Relaxed structures from a DFT study of these cases:
- cleavage on the (100) plane of HfSi2 (Cmcm); C49 structure, axes c < a < b
- the (100) surface of HfSi2 (Cmcm); C49 structure, axes c < a < b, a cut that shares one atomic plane's atoms between the two sides, with 1 Hf and 1 Si per cell outermost on one side and 1 Hf and 3 Si per cell on the other

They can include metastable forms, forms that only their symmetry keeps from distorting, and reference structures, such as a clean host or a free molecule. Many lattices were held, and may come from another functional. Learned potentials proposed many of the starting structures, and made any amorphous part.

A slab (18 Hf and 36 Si atoms), relaxed in r2SCAN with the first 12 atoms held:
54
Lattice="3.6416 0 0 0 14.5964 0 0 0 29" pbc="T T F"
Si 0.91 0.774 13.562
Si 2.731 3.646 13.562
Hf 0.91 5.754 13.562
Hf 2.731 8.843 13.562
Si 0.91 10.95 13.562
Si 2.731 13.823 13.562
Hf 2.731 1.545 15.39
Si 0.91 3.652 15.39
Si 2.731 6.525 15.39
Si 0.91 8.072 15.39
Si 2.731 10.944 15.39
Hf 0.91 13.052 15.39
Si 2.731 3.677 6.322
Si 0.91 10.919 6.322
Hf 0.91 5.834 6.351
Hf 2.731 8.762 6.351
Si 0.91 3.7 7.983
Si 2.731 10.896 7.983
Hf 2.731 1.638 8.107
Si 2.731 6.517 8.11
Si 0.91 8.08 8.11
Hf 0.91 12.959 8.107
Si 0.91 0.758 9.838
Si 2.731 13.839 9.838
Si 2.731 3.658 9.901
Hf 0.91 5.782 9.941
Hf 2.731 8.815 9.941
Si 0.91 10.939 9.901
Hf 2.731 1.533 11.71
Si 0.91 3.651 11.713
Si 2.731 10.945 11.713
Hf 0.91 13.063 11.71
Si 2.731 6.537 11.753
Si 0.91 8.059 11.753
Si 0.91 0.769 17.238
Si 2.731 3.646 17.22
Hf 0.91 5.769 17.194
Hf 2.731 8.828 17.194
Si 0.91 10.951 17.22
Si 2.731 13.828 17.238
Si 2.731 6.523 19.043
Si 0.91 8.074 19.043
Hf 2.731 1.533 19.058
Si 0.91 3.656 19.094
Si 2.731 10.94 19.094
Hf 0.91 13.064 19.058
Si 2.731 3.663 20.757
Hf 0.91 5.787 20.83
Hf 2.731 8.81 20.83
Si 0.91 10.933 20.757
Si 0.91 0.714 21.027
Si 2.731 13.882 21.027
Si 2.731 6.614 22.824
Si 0.91 7.982 22.824

A slab (18 Hf and 36 Si atoms), relaxed in r2SCAN with the first 18 atoms held:
54
Lattice="3.6416 0 0 0 14.5964 0 0 0 27.1" pbc="T T F"
Hf 2.731 1.545 11.734
Si 0.91 3.652 11.734
Si 2.731 6.525 11.734
Si 0.91 8.072 11.734
Si 2.731 10.944 11.734
Hf 0.91 13.052 11.734
Si 0.91 0.774 13.562
Si 2.731 3.646 13.562
Hf 0.91 5.754 13.562
Hf 2.731 8.843 13.562
Si 0.91 10.95 13.562
Si 2.731 13.823 13.562
Hf 2.731 1.545 15.39
Si 0.91 3.652 15.39
Si 2.731 6.525 15.39
Si 0.91 8.072 15.39
Si 2.731 10.944 15.39
Hf 0.91 13.052 15.39
Si 0.91 0.711 6.078
Si 2.731 13.886 6.078
Si 2.731 3.76 6.349
Si 0.91 10.836 6.349
Hf 0.91 5.827 6.364
Hf 2.731 8.769 6.364
Hf 2.731 1.555 8.044
Si 0.91 3.685 8.014
Si 2.731 10.912 8.014
Hf 0.91 13.041 8.044
Si 2.731 6.519 8.107
Si 0.91 8.078 8.107
Si 0.91 0.769 9.87
Si 2.731 3.646 9.896
Hf 0.91 5.778 9.937
Hf 2.731 8.819 9.937
Si 0.91 10.951 9.896
Si 2.731 13.828 9.87
Si 2.731 3.646 17.227
Hf 0.91 5.778 17.187
Hf 2.731 8.819 17.187
Si 0.91 10.951 17.227
Si 0.91 0.769 17.253
Si 2.731 13.828 17.253
Si 2.731 6.519 19.017
Si 0.91 8.078 19.017
Hf 2.731 1.555 19.08
Si 0.91 3.685 19.109
Si 2.731 10.912 19.109
Hf 0.91 13.041 19.08
Si 2.731 3.76 20.775
Hf 0.91 5.827 20.759
Hf 2.731 8.769 20.759
Si 0.91 10.836 20.775
Si 0.91 0.711 21.046
Si 2.731 13.886 21.046

A slab (18 Hf and 36 Si atoms), relaxed in r2SCAN with the first 12 atoms held:
54
Lattice="3.6416 0 0 0 14.5964 0 0 0 29" pbc="T T F"
Si 0.91 0.774 13.562
Si 2.731 3.646 13.562
Hf 0.91 5.754 13.562
Hf 2.731 8.843 13.562
Si 0.91 10.95 13.562
Si 2.731 13.823 13.562
Hf 2.731 1.545 15.39
Si 0.91 3.652 15.39
Si 2.731 6.525 15.39
Si 0.91 8.072 15.39
Si 2.731 10.944 15.39
Hf 0.91 13.052 15.39
Si 0.91 0.623 6.079
Si 2.731 13.807 6.118
Si 0.91 10.919 6.4
Hf 2.731 8.912 6.516
Si 2.731 6.434 7.853
Hf 2.731 1.531 8.049
Si 0.91 7.926 8.099
Si 2.731 10.964 8.091
Hf 0.91 13.081 8.097
Si 0.91 3.64 8.176
Si 2.731 3.631 9.844
Si 0.91 0.855 9.882
Hf 0.91 5.751 9.889
Hf 2.731 8.818 9.925
Si 0.91 10.951 9.938
Si 2.731 13.901 9.889
Si 2.731 6.507 11.713
Si 0.91 8.048 11.729
Si 2.731 10.951 11.712
Hf 0.91 13.078 11.731
Hf 2.731 1.547 11.752
Si 0.91 3.653 11.753
Si 2.731 3.642 17.215
Hf 0.91 5.759 17.193
Hf 2.731 8.816 17.209
Si 0.91 10.947 17.237
Si 2.731 13.849 17.225
Si 0.91 0.791 17.255
Si 2.731 6.486 19.032
Si 0.91 8.029 19.038
Si 2.731 10.919 19.018
Hf 0.91 13.057 19.029
Hf 2.731 1.553 19.097
Si 0.91 3.675 19.116
Si 2.731 3.744 20.79
Hf 0.91 5.789 20.778
Hf 2.731 8.81 20.803
Si 0.91 10.884 20.884
Si 2.731 13.93 20.862
Si 0.91 0.82 21.135
Hf 0.91 12.936 22.449
Si 2.731 10.874 22.575

A slab (18 Hf and 36 Si atoms), relaxed in r2SCAN with the first 12 atoms held:
54
Lattice="3.6416 0 0 0 14.5964 0 0 0 29" pbc="T T F"
Si 0.91 0.774 13.562
Si 2.731 3.646 13.562
Hf 0.91 5.754 13.562
Hf 2.731 8.843 13.562
Si 0.91 10.95 13.562
Si 2.731 13.823 13.562
Hf 2.731 1.545 15.39
Si 0.91 3.652 15.39
Si 2.731 6.525 15.39
Si 0.91 8.072 15.39
Si 2.731 10.944 15.39
Hf 0.91 13.052 15.39
Si 2.731 3.667 6.318
Si 0.91 10.917 6.324
Hf 0.91 5.828 6.353
Hf 2.731 8.757 6.353
Si 0.91 3.695 7.978
Si 2.731 10.893 7.981
Hf 2.731 1.629 8.098
Si 2.731 6.509 8.111
Si 0.91 8.071 8.109
Hf 0.91 12.959 8.105
Si 0.91 0.754 9.836
Si 2.731 13.836 9.837
Si 2.731 3.651 9.897
Hf 0.91 5.775 9.942
Hf 2.731 8.813 9.938
Si 0.91 10.937 9.899
Hf 2.731 1.531 11.706
Si 0.91 3.649 11.711
Si 2.731 10.945 11.714
Hf 0.91 13.066 11.705
Si 2.731 6.533 11.752
Si 0.91 8.058 11.751
Si 0.91 0.76 17.245
Si 2.731 3.653 17.218
Hf 0.91 5.765 17.203
Hf 2.731 8.826 17.221
Si 0.91 10.944 17.223
Si 2.731 13.839 17.201
Hf 2.731 1.547 19.02
Hf 0.91 13.058 18.983
Si 0.91 3.627 19.141
Si 2.731 6.459 19.077
Si 0.91 8.014 19.064
Si 2.731 10.97 19.138
Si 2.731 3.605 20.788
Hf 2.731 8.782 20.844
Si 0.91 10.941 20.837
Hf 0.91 5.772 20.896
Si 2.731 14.182 20.875
Si 0.91 13.066 21.824
Si 2.731 6.638 22.85
Si 0.91 8.023 22.835

A slab (18 Hf and 36 Si atoms), relaxed in r2SCAN with the first 12 atoms held:
54
Lattice="3.6416 0 0 0 14.5964 0 0 0 29" pbc="T T F"
Si 0.91 0.774 13.562
Si 2.731 3.646 13.562
Hf 0.91 5.754 13.562
Hf 2.731 8.843 13.562
Si 0.91 10.95 13.562
Si 2.731 13.823 13.562
Hf 2.731 1.545 15.39
Si 0.91 3.652 15.39
Si 2.731 6.525 15.39
Si 0.91 8.072 15.39
Si 2.731 10.944 15.39
Hf 0.91 13.052 15.39
Si 0.91 13.074 5.354
Si 2.731 14.216 6.242
Si 0.91 10.91 6.301
Hf 2.731 8.891 6.512
Si 2.731 6.421 7.849
Hf 2.731 1.534 8.117
Si 0.91 7.906 8.092
Si 2.731 10.995 8.054
Si 0.91 3.59 8.17
Hf 0.91 13.068 8.161
Si 2.731 3.648 9.847
Si 0.91 0.807 9.891
Hf 0.91 5.75 9.888
Hf 2.731 8.838 9.904
Si 0.91 10.956 9.936
Si 2.731 13.866 9.941
Hf 2.731 1.538 11.745
Si 0.91 3.652 11.749
Si 2.731 6.517 11.712
Si 0.91 8.06 11.723
Si 2.731 10.949 11.709
Hf 0.91 13.077 11.748
Si 0.91 0.783 17.204
Si 2.731 3.627 17.23
Hf 0.91 5.75 17.219
Hf 2.731 8.823 17.218
Si 2.731 13.83 17.21
Si 0.91 10.96 17.259
Hf 2.731 1.494 19.05
Hf 0.91 13.102 18.964
Si 2.731 6.526 19.067
Si 0.91 8.055 19.079
Si 2.731 10.984 19.061
Si 0.91 3.623 19.16
Hf 0.91 5.756 20.78
Hf 2.731 8.925 20.836
Si 0.91 0.493 20.885
Si 2.731 3.685 20.934
Si 0.91 11.029 21.038
Hf 2.731 13.167 21.441
Si 2.731 1.524 22.032
Si 2.731 10.829 22.72

A slab (18 Hf and 36 Si atoms, net moment 0.8 μB), relaxed in r2SCAN with the first 12 atoms held:
54
Lattice="3.6416 0 0 0 14.5964 0 0 0 29" pbc="T T F"
Si 0.91 0.774 13.562
Si 2.731 3.646 13.562
Hf 0.91 5.754 13.562
Hf 2.731 8.843 13.562
Si 0.91 10.95 13.562
Si 2.731 13.823 13.562
Hf 2.731 1.545 15.39
Si 0.91 3.652 15.39
Si 2.731 6.525 15.39
Si 0.91 8.072 15.39
Si 2.731 10.944 15.39
Hf 0.91 13.052 15.39
Si 0.91 13.075 5.353
Si 2.731 14.218 6.242
Si 0.91 10.912 6.3
Hf 2.731 8.892 6.509
Si 2.731 6.424 7.846
Hf 2.731 1.534 8.117
Si 0.91 7.908 8.091
Si 2.731 10.995 8.054
Si 0.91 3.59 8.17
Hf 0.91 13.068 8.161
Si 2.731 3.648 9.847
Si 0.91 0.805 9.891
Hf 0.91 5.751 9.886
Hf 2.731 8.838 9.904
Si 0.91 10.956 9.935
Si 2.731 13.865 9.941
Hf 2.731 1.538 11.744
Si 0.91 3.652 11.747
Si 2.731 6.516 11.711
Si 0.91 8.06 11.723
Si 2.731 10.949 11.709
Hf 0.91 13.078 11.748
Si 0.91 0.78 17.203
Si 2.731 3.627 17.229
Hf 0.91 5.747 17.225
Hf 2.731 8.823 17.216
Si 2.731 13.829 17.209
Si 0.91 10.96 17.258
Hf 2.731 1.489 19.048
Hf 0.91 13.104 18.965
Si 2.731 6.533 19.068
Si 0.91 8.062 19.076
Si 2.731 10.989 19.06
Si 0.91 3.619 19.152
Hf 0.91 5.753 20.774
Hf 2.731 8.93 20.825
Si 0.91 0.495 20.887
Si 2.731 3.688 20.919
Si 0.91 11.036 21.039
Hf 2.731 13.174 21.447
Si 2.731 1.528 22.035
Si 2.731 10.833 22.717
